Computed values

Crystal & Symmetry & Functional & min. Sr–1NN distance [angstrom] & Longest center-to-vertex distance in the Sr coordination polyhedron [angstrom] \\
\hline
SrAuO$_2$ & C2/m, monoclinic & HSE06 hybrid DFT & 2.578 & 2.610 \\
SrPb$_5$Te$_6$ & C2/m, monoclinic & HSE06 hybrid DFT & 3.309 & 3.317 \\
SrHg$_2$InBi & C2/m, monoclinic & r2SCAN meta-GGA & 3.327 & 3.985 \\